Computed values

DFT (r2SCAN) gives a near-interface C dangling-bond defect (three Si neighbors) in the polar-face SiO2/4H-SiC stack after substitution of P for the undercoordinated atom (1.0 Å inside 4H-SiC from interface 2, SiO2/4H-SiC on the (000-1) C face) (remark: one site in one model; not checked against measurements) a passivation reaction energy (negative if exothermic) exchanging atoms with black P and graphite (Fermi level at mid-gap of 4H-SiC) of -0.91 eV.